Calculated properties

Al$_2$PN [P4/mmm] | LDA | near-Fermi-level density of states (DOS, window half-width ≈ 0.4 eV): 0.184 states/eV per atom